{"formula": "Br in place of one Rh atom 5.2 Å below the Rh(110) surface", "xc": "RPBE on rescaled rev-vdW-DF2 geometries", "remark": "the same calculation in rev-vdW-DF2 missed its lab check on pure metals", "E_sub (Br from HBr(g) − ½H2(g), Rh to Rh(s)) [eV]": 3.55}
{"formula": "Mo(110) slab with a single Ir-for-Mo substitution at 4.4 Å depth", "xc": "r2SCAN+rVV10 on rescaled rev-vdW-DF2 geometries", "remark": "the same calculation in rev-vdW-DF2 missed its lab check on pure metals", "Ir-for-Mo substitution energy vs. solid iridium and molybdenum [eV]": 0.31}